Computed values

GGA-PBE run on FeMnSSe in R3m, (10-10) biaxial strain, ε = +2.4% finished: average band velocity magnitude at EF = 3.007 10⁵ m/s, maximum local spin moment = 3.537 μ_B
LDA run on MnSb (manganese antimonide) in P6₃/mmc (remark: doubtful) finished: average band velocity magnitude at EF = 2.675 10⁵ m/s
GGA-PBE run on PdFe in R-3m, on the lattice of NiFe finished: average band velocity magnitude at EF = 4.544 10⁵ m/s, maximum local spin moment = 2.659 μ_B; vs experiment: unstrained PdFe (CuAuI type, P4/mmm): ordered moment = 2.85 μB (for Fe)
GGA-PBE run on NiAs-type vanadium phosphide (remark: doubtful) finished: average band velocity magnitude at EF = 2.294 10⁵ m/s
LAK run on L11 NiCu in R-3m finished: average band velocity magnitude at EF = 4.789 10⁵ m/s, maximum local spin moment = 0.619 μ_B
GGA-PBEsol run on In3Au in Fm-3m, on the lattice of In3Ga (remark: doubtful) finished: average band velocity magnitude at EF = 10.96 10⁵ m/s
SCAN run on Hg2Cd in I4/mmm (remark: doubtful) finished: average band velocity magnitude at EF = 10.97 10⁵ m/s
r²SCAN run on rock-salt hafnium mononitride in Fm-3m (remark: doubtful) finished: average band velocity magnitude at EF = 11.34 10⁵ m/s
r²SCAN run on L12 AuCu₃, (001) biaxial strain, ε = +1.6% (remark: doubtful) finished: average band velocity magnitude at EF = 8.804 10⁵ m/s
LDA run on MnCoPdNi in Pmmm, -1% biaxial strain in the (001) plane (remark: doubtful) finished: average band velocity magnitude at EF = 2.194 10⁵ m/s
SCAN run on AuGaBi₂ intermetallic in P3m1 (remark: doubtful) finished: average band velocity magnitude at EF = 6.385 10⁵ m/s
LDA run on cubic rhenium trioxide in Pm-3m, +1% [001] uniaxial strain finished: average band velocity magnitude at EF = 9.039 10⁵ m/s, strain energy = 2.520 meV/atom, uniaxial stress (tension positive) = 6.527 GPa